Computed values

At the r2SCAN+rVV10 level, ordered Sn0.5Ge0.5Se0.125S0.375Te0.5 (Cm, no. 8) shows a mean shortest distance from S to any other atom of 2.477 Å and a mean shortest distance from Se to any other atom of 2.520 Å.
According to DFT (PBEsol), K2H2SeS (P1, no. 1) has a mean shortest distance from S to any other atom of 1.356 Å.
At the r2SCAN meta-GGA level, Sr2CuSO2 (Immm, no. 71) shows a mean shortest distance from S to any other atom of 2.172 Å.
According to r2SCAN meta-GGA, SrBi2HfS4O2 (P1, no. 1) has a mean shortest distance from S to any other atom of 2.582 Å.
At the HSE06 hybrid DFT level, α-lanthanum disulfide shows a mean shortest distance from S to any other atom of 2.488 Å.